DFT results

Q: What does HISS give for InB4P5 (R3m)?
A: The volume per atom is 14 Å^3/atom.

Q: What does PBEsol give for Mg<sub>2</sub>PbSiP<sub>4</sub> (I-4)?
A: The volume per atom is 23 Å^3/atom.

Q: What does MACE-MPA-0 (machine-learned potential) give for Zr<sub>2</sub>NbAuN (P4/mmm)?
A: The volume per atom is 17 Å^3/atom.

Q: What does HSE06 give for HfTaAu (P4/nmm)?
A: The volume per atom is 19 Å^3/atom.